Simulation summary

r2SCAN predicts that the zirconium tantalum carbide Zr2TaC2 [No. 15] has a ΔEf of -0.81 eV per atom. HSEsol gives the silver gallium aluminum sulfide Ag2GaAlS4 [No. 82] a ΔEf of -0.77 eV per atom. r2SCAN predicts that the yttrium indium nitride Y3InN [No. 221] has a ΔEf of -1.18 eV per atom. r²SCAN+rVV10 predicts that CsSO3F [No. 14] has a ΔEf of -2.04 eV per atom. r²SCAN+rVV10 predicts that the rubidium lanthanum sulfide RbLaS2 [No. 166] has a ΔEf of -2.19 eV per atom. r2SCAN predicts that AgBC4N4 [No. 215] has a ΔEf of 0.30 eV per atom. r2SCAN predicts that the lanthanum nickel gallium silicide La2NiGaSi2 [No. 44] has a ΔEf of -0.79 eV per atom. PBE0 gives Rb2LaNb2O7Cl [No. 123] a ΔEf of -2.82 eV per atom. r2SCAN predicts that the lanthanum manganese silicide LaMn2Si2 [No. 139] has a ΔEf of -0.63 eV per atom. r2SCAN predicts that Nb2SnC MAX phase [P63/mmc] has a ΔEf of -0.49 eV per atom. r2SCAN predicts that Fe5Ni6Ge [Immm] has a ΔEf of -0.12 eV per atom. r2SCAN gives the Ta-Rh-Al compound TaRh4Al5 [No. 123] a ΔEf of -0.98 eV per atom.